DFT results

compound	space group	system	functional	remark	result
TaRuAs	F-43m, no. 216	+3% biaxial strain in the (111) plane	r2SCAN	-	calculated minimum direct band gap 0.784 eV
Ga2Al2As3Sb	R3m, no. 160	-	r2SCAN	-	harmonic average of the effective mass of holes over crystal directions 0.166 m_e
ordered Mg0.5Hg0.5S	R-3m, no. 166	-	HSE06	-	calculated VBM–CBM gap 2.63 eV
Si5C	P-6m2, no. 187	-3% uniaxial strain along [1-100]	GFN1-xTB (tight binding)	-	atomic volume 18.0 Å³ per atom
GaAsS4	I-4	-	PET-OMAD-S+D3(BJ) (machine-learned potential)	doubtful: it relaxed to a cell whose proportions differ from the given one's by over 8%	atomic volume 21.1 Å³ per atom
VZn3	Cmcm, no. 63	-	vdW-DF-cx	doubtful: it includes the strain energy of another functional's geometry	relative energy E_rel (reference: Pm-3m structure) 110.6 meV atom⁻¹
ZrHf2C2	Immm	-	LDA	doubtful: it includes the strain energy of another functional's geometry	formation energy -0.81 eV per atom
Cu2CdTiS2Se2	Fmm2, no. 42	on the lattice of Cu2ZnTiS2Se2	r2SCANh	-	calculated minimum direct band gap 1.568 eV
ScInZnSe3	Cmcm	+2% biaxial strain in the (010) plane	r2SCAN	-	⟨ε∞⟩ 8.632; n∞ (orientational average) 2.938
molybdenum dinitride (MoN2)	P-6m2, no. 187	-	r2SCAN	-	calculated minimum direct band gap 1.309 eV
ScAu5	P4/mmm, no. 123	-	PBEsol	-	formation energy -0.40 eV per atom
Fe5Pt	Cmmm, no. 65	-	PET-OMat-S (machine-learned potential)	-	lowest optical phonon frequency at Γ (imaginary shown as negative) 121.9 cm⁻¹